* Bi4Te3Se3 [R3m], temperature: 600, bands: hse06, carriers: holes, doping: 19: phonons at Γ and the response to a field (r2SCAN+rVV10) AMSET input static dielectric constant ε0 62.1, effective polar optical phonon energy 18 meV
* K2ZnSe2 [Ibam]: phonons at Γ and the response to a field (r2SCAN+rVV10) AMSET input static dielectric constant ε0 7.6, effective polar optical phonon energy 23 meV
* chalcopyrite zinc silicon diarsenide: phonons at Γ and the response to a field (r2SCAN+rVV10) AMSET input static dielectric constant ε0 12.5, effective polar optical phonon energy 36 meV
* CuBeGaSe3 [C2221], temperature: 600, bands: hse06, carriers: electrons, doping: 19: phonons at Γ and the response to a field (r2SCAN) AMSET input static dielectric constant ε0 10.0, effective polar optical phonon energy 38 meV